Calculated properties

Compound; Symmetry; Case; Functional; Remark; Result; experimental value
B₄Co₃Fe₄Ni; Amm2; -; MS1; -; "reflectance (589 nm) 54.76 %; RI at 589 nm 3.413; extinction coefficient k at 589 nm 3.271; RI at 193 nm 1.654; extinction coefficient k at 193 nm 1.935"; -
NbTaZr; P3m1; -; TPSS; -; "reflectance (589 nm) 53.99 %; RI at 589 nm 2.233; extinction coefficient k at 589 nm 2.993; RI at 193 nm 0.844; extinction coefficient k at 193 nm 2.669"; -
CoIn₅Y; P4/mmm; +1.6% [001] uniaxial strain; DFT (PBEsol); -; "reflectance (589 nm) 65.08 %; RI at 589 nm 3.849; extinction coefficient k at 589 nm 4.537; RI at 193 nm 0.756; extinction coefficient k at 193 nm 2.276"; -
HgPbSe; P4/nmm; -; WC; doubtful; "reflectance (589 nm) 59.27 %; RI at 589 nm 5.181; extinction coefficient k at 589 nm 3.561"; -
B₄Mo₃Pt; Pmmm; -; rSCAN; -; "reflectance (589 nm) 60.44 %; RI at 589 nm 3.188; extinction coefficient k at 589 nm 3.833; RI at 193 nm 2.115; extinction coefficient k at 193 nm 2.287"; -
MnO₈Sc₂Te; Cmmm; spin-restricted; r2SCAN+rVV10; -; "reflectance (589 nm) 30.10 %; RI at 589 nm 2.895; extinction coefficient k at 589 nm 1.182; RI at 193 nm 2.416; extinction coefficient k at 193 nm 1.135"; -
AlMo₆Nb; P4/mmm; -; DFT (PBEsol); -; "reflectance (589 nm) 62.30 %; RI at 589 nm 3.657; extinction coefficient k at 589 nm 4.136; RI at 193 nm 0.986; extinction coefficient k at 193 nm 2.843"; -
Ta₅Ti₃; P4/mmm; -; r2SCAN meta-GGA; -; "reflectance (589 nm) 43.34 %; RI at 589 nm 1.901; RI at 193 nm 1.074; extinction coefficient k at 193 nm 2.712"; -
F₆IrLi; R-3m; -; DFT (PBEsol); -; "reflectance (589 nm) 13.21 %; RI at 589 nm 2.142; extinction coefficient k at 589 nm 0.030; RI at 193 nm 2.341; extinction coefficient k at 193 nm 0.597"; -
AlBIn₂Sb₄; Amm2; -; r2SCAN meta-GGA; -; "reflectance (589 nm) 37.92 %; RI at 589 nm 3.997; extinction coefficient k at 589 nm 0.885; RI at 193 nm 0.885; extinction coefficient k at 193 nm 2.264"; -
CaMnO2; P4/mmm; on the lattice of CaFeO2; r2SCAN meta-GGA; -; "reflectance (589 nm) 14.23 %; RI at 589 nm 1.784; extinction coefficient k at 589 nm 0.754; RI at 193 nm 1.734; extinction coefficient k at 193 nm 0.878"; -
Na₂O; Pnma; -; HSE06+BSE; -; "reflectance (589 nm) 12.20 %; RI at 589 nm 2.074"; -
BiS₃Sb₂ScTe₃; Pm; -; mTASK; -; "reflectance (589 nm) 44.17 %; RI at 589 nm 4.680; extinction coefficient k at 589 nm 1.126; RI at 193 nm 1.001; extinction coefficient k at 193 nm 1.852"; -
CdHfO₆Sc₂; P-6m2; -; DFT (PBEsol); -; "reflectance (589 nm) 14.34 %; RI at 589 nm 2.212; extinction coefficient k at 589 nm 0.109; RI at 193 nm 2.213; extinction coefficient k at 193 nm 1.192"; -
1T-Se₂Ti; -; -0.75% [1-100] uniaxial strain; MS2; -; "reflectance (589 nm) 37.58 %; RI at 589 nm 2.051; extinction coefficient k at 589 nm 1.958; RI at 193 nm 1.097; extinction coefficient k at 193 nm 1.591"; unstrained Se2Ti (P-3m1): refractive index = 5.92
GeNi₃SiTi; P-6m2; -; r2SCAN meta-GGA; -; "reflectance (589 nm) 45.25 %; RI at 589 nm 3.273; extinction coefficient k at 589 nm 2.378; RI at 193 nm 1.858; extinction coefficient k at 193 nm 2.362"; -